When Sn3As4 [No. 220] is calculated with PET-OMat-S (machine-learned potential), the ΔHf is 0.1 eV atom⁻¹.

When lead(II) telluride (PbTe) [No. 194] (+1.6% strain along [11-20], no Poisson relaxation) is calculated with SevenNet-l3i5 (machine-learned potential), the E_strain is 1.505 meV per atom and the uniaxial stress (+ tensile, − compressive) is 0.836 GPa.

We ran hybrid DFT (HSE06) on CdSnZn2Te4 [C2/m] and found that its density of states within about 0.2 eV of the Fermi energy is 0.117 states/eV per atom.

When NaPS2 [No. 15] is calculated with DFT (PBEsol), the mean atomic volume is 21 A^3/atom.